Calculated properties

We ran r2SCAN with HSE06 band edges on Ti on Al's site in Al2O3 (space group Pna21) (site 4a at 0.17 0.03 0) and found that its emission width at 300 K (hole capture at charge 0) is 0.80 eV. When Li incorporated on the Sr sublattice in strontium tin oxide (space group #74) is calculated with r2SCAN with HSE06 band edges (remark: The perfect crystal gains by a distortion that a defect or a carrier set off in another calculation, so it is probably unstable at 0 K, and these numbers are for the undistorted form), the emission width at 300 K (electron capture at charge 0) is 0.60 eV. We ran r2SCAN with HSE06 band edges on antisite vanadium on the Ir sublattice in iridium vanadium oxide (IrV₃O₉) (space group #15) (remark: further charges may be stable) and found that its emission width at 300 K (electron capture at charge +1) is 0.30 eV. We ran r2SCAN+rVV10 with HSE06 band edges on a Ba self-interstitial in barium magnesium arsenide (Ba₂MgAs₂) (space group #36) (remark: further charges may be stable) and found that its emission width at 300 K (hole capture at charge +1) is 0.26 eV.